Calculated properties

## 4H-carborundum, vanadium incorporated on the Si sublattice complexed with As incorporated on the Si sublattice, 4H polytype, charge +1, spin 1/2, on the hexagonal site of Si and the quasi-cubic site of Si, about Cs symmetry, nucleus: C with 2 Si at 1.90 Å, 1 As at 1.91 Å and 1 V at 2.02 Å, 2.02 Å from the atom with the most spin
r2SCAN on HSE06 geometries results
N↑ − N↓ in the atom's Voronoi cell: -0.002 electrons

## polar orthorhombic hafnium(IV) oxide (Pca21), missing O atom complexed with F incorporated on the O sublattice (V_O–F_O), charge 0, spin 1/2, on the O site with 3 Hf at a mean 2.10 Å and the O site with 4 Hf at a mean 2.18 Å, about C1 symmetry, nucleus: Hf with 5 O at 2.05 to 2.33 Å and 1 F at 2.33 Å, with the most spin
hybrid DFT (HSE06) results
remark: the electron may be partly the host's own
N↑ − N↓ in the atom's Voronoi cell: 0.241 electrons
Ns↑ − Ns↓ in the atom's PAW sphere: 0.001 electrons
p-projected spin magnetization within the atom's PAW sphere: 0.003 electrons
d-projected spin magnetization within the atom's PAW sphere: 0.179 electrons

## diamond cubic elemental silicon, substitutional Se dopant complexed with a substitutional As dopant (Se_Si–As_Si), charge 0, spin 1/2, about C3v symmetry, nucleus: Si with 4 Si at 2.34 to 2.36 Å, 5.8 Å from the atom with the most spin, mean of 3 alike
r2SCAN on HSE06 geometries results
remark: probably depends on the cell's size
N↑ − N↓ in the atom's Voronoi cell: 0.005 electrons

## carbon (C) (Fd-3m), substitutional Mg dopant complexed with a substitutional Al dopant (Mg_C–Al_C), charge +1, spin 1, about C3v symmetry, nucleus: C with 4 C at 1.53 to 1.54 Å, 2.39 Å from the atom with the most spin, mean of 6 alike
r2SCAN on HSE06 geometries results
N↑ − N↓ in the atom's Voronoi cell: 0.034 electrons

## HfZrO4 (Pc), La on Zr's site next to Y on Hf's site, polar orthorhombic phase, Hf and Zr in alternate (001) planes, charge -1, spin 1/2, about C1 symmetry, nucleus: Zr with 7 O at 2.03 to 2.31 Å, 2.13 Å from the atom with the most spin
r2SCAN on HSE06 geometries results
remark: this charge is never the stable one
N↑ − N↓ in the atom's Voronoi cell: -0.012 electrons

## zircon-type hafnium(IV) silicate, P incorporated on the Si sublattice complexed with F incorporated on the O sublattice (P_Si–F_O), charge -1, spin 1/2, about C1 symmetry, nucleus: Si with 4 O at 1.66 to 1.74 Å and 1 P at 2.45 Å, 2.45 Å from the atom with the most spin
DD-PBE0 on HSE06 geometries results
remark: this charge is never the stable one
N↑ − N↓ in the atom's Voronoi cell: 0.034 electrons